{"formula": "HfScMn4Al8", "sg": "P4/mmm", "xc": "PBEsol", "mixing energy relative to ScMn2Al4 and HfMn2Al4 in the I4/mmm structure [meV atom⁻¹]": 2.884, "Voigt–Reuss–Hill shear modulus [GPa]": 79.62, "modulus of elasticity (Hill average) [GPa]": 196.0, "highest Γ-point phonon frequency of the simulation cell [cm-1]": 406.5, "Hill-averaged Poisson ratio": 0.231, "longitudinal sound velocity vl (polycrystalline) [km s⁻¹]": 6.539}